DFT results

- W_i in a-Si:H ([H] = 10 at.%), charge state q = +1, lowest-energy site per supercell, averaged over supercells: r2SCAN (remark: this method missed its lab check; a learned potential made the glass; charge or spin leaves the guest in some cells) distance from W to its nearest atom 2.20 Å
- an extra W atom in amorphous HfAl2O5, charge +2, mean over cells' lowest sites: r2SCAN (remark: this method missed its lab check; a learned potential made the glass) distance from W to its nearest atom 2.02 Å
- Ta (tantalum) (space group Im-3m, No. 229), W_Ta at the 71° mixed 1/2⟨111⟩ dislocation, b = 1/2⟨111⟩, ξ ∥ ⟨111⟩, (110) glide plane, defect repeated periodically every 8.5 Å along the line: PBEsol distance from W to its nearest atom (in the bulk) 2.80 Å, Löwdin charge of W (in the bulk) 0.12 e
- additional W atom in F-doped silica glass (SiOF) with 7% F, charge state q = 0, lowest-energy site per supercell, averaged over supercells: r2SCAN (remark: this method missed its lab check; the glass is a bond-switching model) distance from W to its nearest atom 1.88 Å